1. a shorted capacitor of polar (Pca21) Hf0.5Zr0.5O2 (001) between Mo(110) electrodes, 8 cation planes thick, ordered alloy, bcc Mo strained to fit the film, abrupt single-domain model, polarization counted from cubic fluorite, with 1 O removed for each outermost cation at its top interface, at the top electrode: RPBE on r²SCAN+rVV10 geometries (remark: the same calculation in r2SCAN+rVV10 missed its lab check; includes any change in the interface's bonding) change in the electron barrier on polarization switching (pointing away from the electrode minus toward it) 0.77 eV
2. a shorted capacitor of polar (Pca21) Hf0.5Zr0.5O2 (001) between Ti-ended TiN(111) electrodes, 8 cation planes thick, ordered alloy, rock-salt TiN strained to fit the film, single domain, polarization counted from cubic fluorite, with Sn in place of all the outermost cations at its top interface, at the bottom electrode: spin-polarized r²SCAN+rVV10 on geometries relaxed without spin (remark: the same calculation in r2SCAN+rVV10 missed its lab check; an interface reacted; includes any change in the interface's bonding) change in the electron barrier on polarization switching (pointing away from the electrode minus toward it) 0.37 eV